In substituting for Pd in Ba4PdCuZn2 (P-6m2) (1 in 4) was studied in r2SCAN, where its density of states within about 0.4 eV of the Fermi level equals 0.824 states/eV per atom.
The (010) surface of TiTaO4 (P21/c) (9.4 Å film) was studied in PBEsol (remark: doubtful: the gap is so narrow that the bands may be crossed or inverted), where its calculated band gap equals 0.0 eV.
In4GaP5 (100) (I-4) (13.7 Å thick) was studied in optB88-vdW, where its calculated band gap equals 1.1 eV. When bulk Ga0.2In0.8P (alloy, F-43m) is measured, the band gap is 1.54 eV (single crystal, 300 K, direct, absorption).
Within HSE06, MgCd3Se4 (P3m1) is found to have a calculated widest gap near the Fermi level of 1.905 eV and a calculated gap between filled and empty levels of 1.905 eV.